Computed values

Calculations on a (010) slab of monoclinic SnGe$_{2}$N$_{4}$ (P2$_{1}$/m) (d$_{slab}$ = 6.4 Å) with DFT (r2SCAN) yield an average distance from each atom to its closest neighbor of 1.820 Å, a film thickness (nucleus to nucleus) of 5.393 Å and a shortest interatomic distance d$_{min}$ of 1.728 Å.
With PBE+D3(BJ), we obtain for a 2D sheet of monoclinic BiSbTe$_{3}$ (P2/m) (3-layer) an ionization potential of 4.73 eV.